Task: estimate the r2SCAN+rVV10 result for a (1 1 1) slab of PdScAs in P4/nmm.
Answer: surface energy 1.35 J/m2